At the vdW-DF3-opt2 level, silane (SiH4) (I-43m, cubic) shows a C11 of 4.57 GPa, a C12 of 4.42 GPa and a C44 of 6.07 GPa.